Simulation summary

Within rev-vdW-DF2//r2SCAN+rVV10, the reaction Mo(CO)6 → Mo(CO)5* + CO at a full inhibitor layer of butyl(dimethylamino)dimethylsilane (bound by SiMe2(nBu)(NMe2) + H* → SiC6H15* + C2H7N; 2.7 per nm²) on amorphous Al2O3 with 7.2 OH per nm² (1.11 nm² cell) (remark: not checked against measurements; from a constrained structure, not a true saddle; one patch of a glass that a learned potential made; the slab has a lower form) is found to have a ΔETS (vs. separated reactants) of 5.50 eV and a transition-state energy relative to the adsorbed state of 5.88 eV.
Within optB88-vdW//r2SCAN+rVV10, the reaction Ru(EtCp)2 → C14H17Ru* + H* (by C-H scission; Ru(EtCp)2 = bis(ethylcyclopentadienyl)ruthenium) at a full inhibitor layer of acetic acid (bound by AcOH → C2H3O2* + ½ H2; 7.4 per nm²), less one molecule per cell, on clean tungsten (110) surface (surface cell area 1.48 nm²) (remark: not checked against measurements) is found to have a ΔETS (vs. separated reactants) of 1.39 eV, a transition-state energy relative to the adsorbed state of 1.93 eV, a ΔETS, inhibited minus uninhibited surface, each at its best site of 4.51 eV and an E(adsorbed products) − E(separated reactants) of 1.05 eV.